We ran HSE06+D3 on wurtz-stannite SnCdLi2S4 and found that its magnetization M is 0.00 μ_B/atom.